r²SCAN+rVV10 predicts that BaLaBiBeS5 (space group P212121) has a cell volume per atom of 23.2 A^3/atom.